r2SCAN with HSE06 band edges predicts that a native O interstitial (O$_{\mathrm{i}}$) in ordered Hf$_{0.75}$Zr$_{0.25}$O$_2$ [P1, #1] has a (2+/+) charge transition level above the VBM of 0.09 eV, a (2+/+) charge transition level below the CBM of 5.69 eV, a (+/0) charge transition level above the VBM of 0.78 eV, a (+/0) charge transition level below the CBM of 5.00 eV, a (0/2-) charge transition level above the VBM of 2.22 eV and a (0/2-) charge transition level below the CBM of 3.56 eV.
r2SCAN with HSE06 band edges predicts that a native Ag interstitial (Ag$_{\mathrm{i}}$) in orthorhombic AgInS$_2$ (in the growth that favours it most) has a formation energy E$_f$ of the defect with charge +1 for a Fermi level at the top of the valence band of -0.18 eV and a formation energy E$_f$ of the defect with charge 0 for a Fermi level at the top of the valence band of 1.40 eV.